DFT results

Compound & System & Theory & Remark & ¹⁷O QCC (C_Q) [MHz] & Asymmetry parameter η of the electric field gradient tensor \\
\hline
low-density amorphous InGaZnO$_4$ (5.53 g/cm³) & O atom (neighbours Ga at 1.86 Å (which has 4 O), Zn at 2.01 Å (3 O), Zn at 2.04 Å (4 O), In at 2.56 Å (6 O); 2.45 Å from the defect) at an O vacancy (charge +2; the missing O was bonded to 2 Ga and 2 Zn; nearest metals Zn at 2.1 Å, Ga at 2.3 Å, Ga at 2.4 Å, Zn at 2.4 Å and Ga at 2.9 Å) & LAK on r2SCAN geometries & such values missed their lab check; a learned potential made the glass & 4.50 & 0.51 \\